Computed values

Ti2C3 (space group I-43d) | DFT-PBE | volume per atom: 9.5 Å^3/atom
TaIrSi (space group F-43m, #216) | DFT-r2SCAN | density: 12.86 g/cm³ | energy above the convex hull of competing phases: 45 meV per atom | cohesive energy: 7.42 eV atom⁻¹
SbF5 (antimony pentafluoride) (space group P63/mmc, #194) | r2SCAN+rVV10 | net magnetic moment μ: 0.00 Bohr magnetons per atom
Sc2OsRh (space group Fm-3m, #225), (111) surface | DFT-r2SCAN | WF: 3.74 eV
KMg2Sb2 (space group P-3m1), no spin | DFT-r2SCAN | formation energy: -0.52 eV atom⁻¹
AlPO4 (aluminium phosphate) (space group Cmcm, #63) | DFT-r2SCAN | elastic shear modulus: 103 GPa | E: 247 GPa; vs observed: AlPO4 (berlinite, P3121): shear modulus 33 GPa (298 K, isotropic average, constant electric field)
La4Mg2PdAl3 (space group Immm, #71) | DFT-r2SCAN | density: 4.75 g/cm³ | energy above the convex hull of competing phases: 91 meV per atom | cohesive energy: 3.81 eV atom⁻¹ | D(E_F): 0.81 per eV per atom
CrMnFe4As2 (space group P21/m, #11) | DFT-r2SCAN | highest magnetic moment on any atom: 3.76 μB | saturation magnetic polarisation J_s: 0.00 T | absolute value of the spin polarization at E_F: 0.0 % | FM stabilisation energy against the most favourable competing order: -65 meV per magnetic atom